Calculated properties

cubic dicobalt silicide (Co₂Si) (Fm-3m)
functional: PBEsol
formation energy per atom: -0.23 eV per atom
experiment: Co2Si (Co2Si type, orthorhombic, Pnma): formation enthalpy -27.6 kcal/mol, or -0.399 eV/atom

MoOBr2I2 (C2/m), +1.5% biaxial strain in the (001) plane, other dimensions held
functional: LDA
remark: without LO-TO splitting
top zone-centre optical mode: 474 cm-1